Computed values

Crystal, Functional, Remark, ΔE‡ from the separately adsorbed reactants [eV]
reaction Mo((CH3)3CN)2(N(CH3)2)2* + O* → Mo(CH3C(CH2)(CH3)N)((CH3)3CN)(N(CH3)2)2* + OH* on Mo(110), optB88-vdW//rev-vdW-DF2, the same calculation in rev-vdW-DF2 missed its lab check, 1.64
cyclo[C(CH)CHCHCHCH]* + O* → cyclo[C(C)CHCHCHCH]* + OH* on Ru(0001), RPBE//rev-vdW-DF2, -, 1.47
the reaction Ir(CH2CHCHCH2)* + O* → Ir(CH2CHCCH2)* + OH* on Ir(111), optB88-vdW//rev-vdW-DF2, the same calculation in rev-vdW-DF2 missed its lab check, 1.74
elementary step CHCHC(O)CHCC* + O* → CCHC(O)CHCC* + OH* on Rh(211), rev-vdW-DF2, this method missed its lab check, 1.27